Computed values

We ran MACE-MPA-0+D3(BJ) (machine-learned potential) on 3R-MoSSe in R3m, no. 160 (+1% axial strain in the [112̄0] direction) and found that its total energy per atom referenced to zero strain is 1.279 meV per atom and its uniaxial stress (+ tensile, − compressive) is 2.189 GPa.
When ordered Sc₀.₈In₀.₂N in R3̄m, no. 166 ((0001) in-plane biaxial strain of -0.8%) is calculated with DFT-PBEsol, the total energy per atom referenced to zero strain is 2.225 meV per atom and the mean in-plane stress (negative in compression) is -3.882 GPa.